First-principles data

Sc₅Ni₂ (No. 72)
functional: DFT (r2SCAN)
shortest Sc–Ni distance: 2.46 Å

Ag₂ZnAlF₇ weberite
functional: DFT (r2SCAN)
F 2p PDOS per atom integrated over occupied states: 5.7
barycentre of the filled part of the F 2p band referenced to the valence band edge E_v: -4.25 eV

Cs₃K₂AuSb₂ (No. 166)
functional: r²SCAN+rVV10
energy separation between the two highest valence bands: 0.00 eV

PbCuSF (P4/nmm)
functional: DFT (r2SCAN)
energy above the convex hull: 13 meV atom⁻¹
cohesive energy per atom: 3.83 eV per atom
crystal density: 7.82 g/cm^3
ΔH_f (incl. SOC): -1.114 eV per atom

Sr₃La₃Si₄ (No. 38)
functional: DFT (r2SCAN)
elastic constant C11: 88.8 GPa
elastic constant C12: 27.8 GPa
elastic constant C13: 23.0 GPa
elastic constant C22: 103 GPa
elastic constant C23: 21.4 GPa
elastic constant C33: 94.7 GPa

maricite-type AgMgVO₄
functional: DFT (r2SCAN)
average atomic basin volume of silver from Bader analysis: 17.0 Å^3
average atomic basin volume of magnesium from Bader analysis: 5.0 Å^3
average atomic basin volume of vanadium from Bader analysis: 7.2 Å^3
average atomic basin volume of oxygen from Bader analysis: 13.7 Å^3

Pd7SnBi2P2 (I4/mmm)
functional: DFT (r2SCAN)
formation energy from the elements: -0.41 eV per atom

NaSrIrH6 (F-43m)
functional: DFT (r2SCAN)
Ir 5d PDOS per atom integrated over occupied states: 8.2
barycentre of the filled part of the Ir 5d band referenced to the valence band edge E_v: -0.99 eV
H 1s PDOS per atom integrated over occupied states: 1.3
barycentre of the filled part of the H 1s band referenced to the valence band edge E_v: -2.08 eV